DFT results

Compound	Space group	Method	Density [g/cm³]	Energy above competing phases [meV/atom]	Cohesive energy [eV/atom]	States at Fermi level [per eV per atom]
CaIn₂Ge₂ (calcium indium germanide)	I4/mmm, tetragonal	DFT-r2SCAN	5.60	179	3.12	0.38